Simulation summary

Within DFT (r2SCAN), Th2CuC2 in I4/mmm is found to have a formation energy of -0.38 eV/atom. Within DD-r²SCANH with spin-orbit coupling, Sn3PbO8 in Immm is found to have a calculated band gap of 2.70 eV.